Computed values

| Crystal | System | Functional | Remark | log10 of the net rate per site in s⁻¹ at 150 °C, for this reaction in the absence of competing ones | log10 of the net rate per site in s⁻¹ at 250 °C, for this reaction in the absence of competing ones | log10 of the net rate per site in s⁻¹ at 350 °C, for this reaction in the absence of competing ones | log10 of the net rate per site in s⁻¹ at 450 °C, for this reaction in the absence of competing ones |
|---|---|---|---|---|---|---|---|
| amorphous SiO2 at 4.1 OH per nm² with surface O-MoCl4* formed via O-H* + MoCl5 → O-MoCl4* + HCl | reaction MoCl4* + H2 → MoHCl3* + HCl, 1.45 nm² cell, gas at 10 Pa | transition-state theory on optB88-vdW//r2SCAN+rVV10 | not checked against measurements; from a constrained structure, not a true saddle; one patch of a glass that a learned potential made; the precursor's own reaction is doubtful; the slab has a lower form; with estimated vibrations | -8.5 | -6.0 | -4.3 | -3.1 |